Crystal  Symmetry  System  Theory  Remark  Result  experimental value
In2AlAs2Sb(1 0 0) surface  #44  8.7 Å film  PBE  -  electron affinity 3.95 eV  -
HgSO4 (mercuric sulfate)  #31  two-dimensional structure, 2 layers  HSE06@PBE  -  ionization energy 8.42 eV  -
Zr-Os compound ZrOs  #221  (1 1 0)-oriented surface, 13.9 Å film  LDA  -  density of states within about 0.2 eV of the Fermi level 0.619 states/eV per atom  -
ordered Cd0.6Hg0.4S0.6Se0.4(11-20) surface  #160  8.6 Å film  PBEsol  -  electron affinity 4.58 eV  -
Ni2GaAs (nickel gallium arsenide)  #31  (1 0 0)-oriented surface, 6.9 Å film  PBE  -  work function 4.65 eV  -
CsInI2 (cesium indium iodide)  #164  -  PBE  -  lattice constant a 5.171 Å; lattice constant c 8.932 Å; density 4.026 g/cm³; mean distance to the nearest neighbour 3.661 Å; shortest distance between two atoms 3.589 Å  -
AlTaO4 (aluminium tantalate)  #12  (0 0 1)-oriented surface, 18.6 Å film  PBE  -  electron affinity 3.08 eV  -
Ti-Fe compound TiFe  -  (110)-oriented film, about 12 Å thick, with Ru for the outermost Fe  LDA  -  calculated band gap 0.00 eV  -
Mg3Zn2CdTe6  P31m  -  PBEsol  -  hole mass (harmonic mean over directions) 0.277 m_e; shear modulus (Hill average) 14.40 GPa; Young's modulus (Hill average) 38.65 GPa; highest zone-centre vibration of the computed cell 256.9 cm⁻¹; energy of mixing from MgZnTe2 and MgCdTe2 in the P3m1 structure -3.527 meV/atom; Poisson's ratio (Hill average) 0.342  -
rock-salt lead(II) sulfide(1 1 0) surface  -  10.4 Å film  PBE  doubtful  work function 4.25 eV  PbS (Fm-3m): work function 4.8 eV
PdCo2Si6  P-3m1  (10-10) surface, 13.1 Å film  r2SCAN  -  work function 4.95 eV  -
HfO2  P42/nmc  -  r2SCAN  doubtful: it includes the strain energy of another functional's geometry  formation energy -3.87 eV/atom  HfO2 (monoclinic, P21/c): formation enthalpy -1113 kJ/mol (298 K)